An In atom (bonded to 5 O; 3.43 Å from the defect) at two interstitial H from a split H2 (charge 0; as one H on metal and a hydroxyl; the metals nearest to either H are In at 1.8 Å, Ga at 2.6 Å, In at 2.7 Å, In at 2.7 Å and In at 2.8 Å) in amorphous InGaO_x (In/Ga = 2/1) was studied in DFT (r2SCAN) (remark: such values missed their lab check, which had only other elements; a learned potential made the glass), where its quadrupole coupling C_Q of ¹¹⁵In equals -305 MHz and its field-gradient asymmetry η equals 0.82.
Within LAK on r²SCAN geometries, an In atom (bonded to 6 O; 3.09 Å from the defect) at interstitial H (charge -1; as H on metal; nearest metals In at 1.9 Å, In at 1.9 Å, In at 3.1 Å, In at 3.3 Å and Zn at 3.4 Å) in amorphous InZnO_x (In/Zn = 5/1) (remark: such values missed their lab check, which had only other elements; a learned potential made the glass; usually not the lowest form at this charge) is found to have a quadrupole coupling C_Q of ¹¹⁵In of -127 MHz.